FeRu2Ti3 in P4/mmm was studied in SCAN+rVV10 (remark: doubtful: the average over energy may be far from the value at the Fermi level itself, and can even change the other way), where its density of states within about 0.4 eV of the Fermi level equals 0.279 states/eV per atom.

Within DFT-PBEsol, Cs2Fe4SbP3 in Amm2 is found to have a density of states within about 0.4 eV of the Fermi level of 0.987 states/eV per atom.

A germanium dopant on an arsenic site (5-fold site) in Ni3Ca2As4 in P4mm (1 out of 16) was studied in DFT-r2SCAN, where its density of states within about 0.4 eV of the Fermi level equals 0.506 states/eV per atom.

Within DFT-r2SCAN, a copper dopant on a palladium site in Ga2Pd2MgCa in P-3m1 (1 out of 12) is found to have a density of states within about 0.4 eV of the Fermi level of 0.399 states/eV per atom.

Neutral antisite tantalum on the hafnium sublattice (next to 6 S) in TaHf2S4Se2 in P3m1 (36-atom supercell) was studied in DFT-r2SCAN, where its density of states within about 0.4 eV of the Fermi level equals 0.329 states/eV per atom.

Within rMS-RPBEl, a neutral Te vacancy in La4As2TeS in Imma (32-atom cell) is found to have a density of states within about 0.4 eV of the Fermi level of 0.480 states/eV per atom.

A neutral aluminum vacancy (site 4 of 7) in Al11NbTi4 in P4mm (64-atom supercell) was studied in vdW-DF, where its density of states within about 0.4 eV of the Fermi level equals 0.470 states/eV per atom.

Sc6As5Se in C2/m was studied in AM05, where its density of states within about 0.4 eV of the Fermi level equals 0.208 states/eV per atom.

A tantalum dopant on a titanium site (site 1 of 3) in Ga6Ti10C in P-31m (10% Ta-doped) was studied in DFT-PBEsol, where its density of states within about 0.4 eV of the Fermi level equals 0.850 states/eV per atom.

Within DFT-r2SCAN, Ru substituting for Ge in Sc5Ge3 in P63/mcm (1 in 12) is found to have a density of states within about 0.4 eV of the Fermi level of 0.584 states/eV per atom.

V3N2 in R-3c was studied in BEEF-vdW, where its density of states within about 0.4 eV of the Fermi level equals 0.717 states/eV per atom.

Within DFT-PBEsol, a calcium dopant on a strontium site in AlZn7Sr2 in C222 (1 out of 6) is found to have a density of states within about 0.4 eV of the Fermi level of 0.469 states/eV per atom.

Within DFT-r2SCAN, ScY3Ca4Te8 in R-3m is found to have a density of states within about 0.4 eV of the Fermi level of 0.484 states/eV per atom.

Within DFT-PBEsol, an aluminum dopant on a zinc site in VZnLa2O6 in R-3 (1 out of 4) is found to have a density of states within about 0.4 eV of the Fermi level of 0.361 states/eV per atom, a spin polarisation near the Fermi level of 98.58 %, a net spin moment of the cell of 5 μB and a largest spin moment on one atom of 0.989 μB.

Within DFT-r2SCAN, neutral antisite magnesium on the iridium sublattice (14-fold site) in Ir5Mg2B2As in P4/mbm (40-atom supercell) is found to have a density of states within about 0.4 eV of the Fermi level of 0.263 states/eV per atom.

Within DFT-r2SCAN, D03 GaFe3 is found to have a density of states within about 0.4 eV of the Fermi level of 0.746 states/eV per atom, a spin polarisation near the Fermi level of -55.83 % and a largest spin moment on one atom of 2.719 μB. In the lab, it shows an ordered moment of 1.5 μB (for Fe, 298 K, site A).

Within BEEF-vdW, ZrFeAs2 in P4/nmm is found to have a density of states within about 0.4 eV of the Fermi level of 0.604 states/eV per atom.

Within HISS, a gallium dopant on a platinum site in Pd3PtSr2 in R-3m (1 out of 4) is found to have a density of states within about 0.4 eV of the Fermi level of 0.320 states/eV per atom.

Ag substituting for Au in PtPd2Au in C2/m (1 in 9) was studied in r2SCAN+SOC, where its density of states within about 0.4 eV of the Fermi level equals 1.137 states/eV per atom.

Within r2SCAN+D3(BJ)-ATM, a neutral Sr vacancy (site 2 of 2) in Sr4MoVO8 in Cmmm (28-atom cell) is found to have a density of states within about 0.4 eV of the Fermi level of 0.249 states/eV per atom and a largest spin moment on one atom of 1.094 μB.

Within DFT-r2SCAN, neutral antisite lanthanum on the platinum sublattice (next to 1 Ir and 6 La) in Pt2CoIrLa6 in R3 (30-atom supercell) is found to have a density of states within about 0.4 eV of the Fermi level of 0.866 states/eV per atom.

Within WC, a neutral Pt vacancy (next to 8 Pt and 4 W) in WPt6Ag in P4/mmm (32-atom cell) is found to have a density of states within about 0.4 eV of the Fermi level of 0.702 states/eV per atom.

V substituting for W in W3Ag in Pm-3m (1 in 24) was studied in DFT-PBEsol, where its density of states within about 0.4 eV of the Fermi level equals 0.633 states/eV per atom.

Within DFT-PBEsol, a neutral aluminum vacancy (site 3 of 3) in Al5Co6Ti in Cmmm (36-atom supercell) is found to have a density of states within about 0.4 eV of the Fermi level of 0.490 states/eV per atom.

Within DFT-PBEsol, a titanium dopant on a zirconium site in CuPd9Zr2 in P4/mmm (1 out of 4) is found to have a density of states within about 0.4 eV of the Fermi level of 0.662 states/eV per atom.

A rhodium dopant on a palladium site in delafossite CoPdO2 (14.3% Rh-doped) was studied in r2SCAN+SOC, where its density of states within about 0.4 eV of the Fermi level equals 0.198 states/eV per atom.

A titanium dopant on a tantalum site in AuIr2Ta2 in P4/mbm (12.5% Ti-doped) was studied in optB88-vdW, where its density of states within about 0.4 eV of the Fermi level equals 0.610 states/eV per atom.

Within r2SCAN+rVV10, In2PdRh3Y2 in P3m1 is found to have a density of states within about 0.4 eV of the Fermi level of 0.574 states/eV per atom.

An oxygen dopant on a nitrogen site (site 3 of 3) in TiHf6C4N3 in R3m (1 out of 12) was studied in r2SCAN+D3(BJ)-ATM (remark: doubtful), where its density of states within about 0.4 eV of the Fermi level equals 0.224 states/eV per atom.

Within AM05, Ga9Au10Zn2Sb9 in P3 (dopants on mutually distant sites) is found to have a density of states within about 0.4 eV of the Fermi level of 0.369 states/eV per atom.

A neutral tin self-interstitial in Sn2TaZrS8 in P2/m (24-atom supercell) was studied in SG4, where its density of states within about 0.4 eV of the Fermi level equals 0.292 states/eV per atom.

Within DFT-HSE06, neutral antisite lanthanum on the rhodium sublattice in Zn3Rh2La in P6/mmm (36-atom supercell) is found to have a density of states within about 0.4 eV of the Fermi level of 0.419 states/eV per atom.